Computed values

crystal & space group & system & functional & remark & result \\
\hline
cubic Zr$_{2}$TcRu & No. 225 & - & anisotropic Eliashberg theory in PBEsol & - & superconducting temperature by anisotropic Eliashberg theory 0.0 K \\
V3Zn & Pm-3n & (221) surface & PBEsol & - & surface energy 2.54 J/m2 \\
tetragonal LaAuSb$_{2}$ & No. 129 & - & r²SCAN+rVV10 & with spin-orbit coupling & energy above competing phases 41 meV/atom \\
SnS & Pnma & - & phonons at Γ and the response to a field (r²SCAN+rVV10) & - & static permittivity, as AMSET was given it 27.6; polar phonon's effective energy 32 meV \\
monoclinic Na$_{3}$Cu$_{2}$FeO$_{6}$ & No. 12 & temperature: 300 & HSE06 & - & share of the heat-carrying phonons' scattering that is by four-phonon collisions at 300 K by the Boltzmann equation in HSE06 17.5 %; free path beyond which half of the heat is carried at 300 K by the Boltzmann equation in HSE06 11.4 nm \\
tetragonal In$_{2}$GeTe & No. 122 & - & r²SCAN+rVV10 & - & density 5.54 g/cm³; energy above competing phases 6 meV/atom; cohesive energy 3.18 eV/atom \\
monoclinic CuCdGaS$_{3}$ & No. 9 & donors: 5, acceptors: 5, bias: 0.3 & HSE06 with spin-orbit coupling, on the junction's k-mesh & - & theoretical band gap of the junction's crystal, with spin-orbit coupling 1.75 eV \\
TiAl3-type HfGa$_{3}$ & - & - & r2SCAN & - & product of λ and the phonons' mean square energy in r2SCAN 81 meV²; logarithmic mean energy of the phonons that couple in r2SCAN 14.3 meV; thermodynamic critical field at 0 K 0 mT \\